Computed values

Q: What does r2SCAN give for cubic ThVN₃ (space group Pm3̄m, No. 221)?
A: The heat of formation is -1.39 eV per atom.

Q: What does PBE give for rock-salt YS (space group Fm-3m)?
A: The heat of formation is -2.03 eV per atom.

Q: What does PBEsol give for monoclinic Zr₂CuP (space group P2₁/m, No. 11)?
A: The heat of formation is -0.81 eV per atom.

Task: estimate the r2SCAN result for trigonal Na₃Cr₂H₉ (space group P3̄m1, No. 164).
Answer: heat of formation -0.19 eV per atom

Q: What does r2SCAN+U give for rhombohedral Li₂Mn(O₂)₃ (space group R3̄, No. 148)?
A: The heat of formation is -1.19 eV per atom.

Task: estimate the r2SCAN result for Ruddlesden-Popper Ba₄Pb₃O₁₀.
Answer: heat of formation -2.03 eV per atom

Q: What does r2SCAN+rVV10 give for trigonal Cs₆Te₂BrCl (space group P3̄m1, No. 164)?
A: The heat of formation is -1.59 eV per atom.

Q: What does r2SCAN give for KLiTl2O4 (space group I-42m)?
A: The heat of formation is -1.08 eV per atom.

Task: estimate the PBE result for hexagonal CeIr₃ (space group P6₃/mmc, No. 194).
Answer: heat of formation -0.45 eV per atom

Task: estimate the r2SCAN result for monoclinic NaFe(BF₄)F₂ (space group P2/c, No. 13).
Answer: heat of formation -2.83 eV per atom

Task: estimate the r2SCAN result for rhombohedral Li₁₄Ba₂Pt₃ (space group R3̄m, No. 166).
Answer: heat of formation -0.28 eV per atom

Q: What does PBE give for LiFeCl3 (space group P63/mmc)?
A: The heat of formation is -1.08 eV per atom.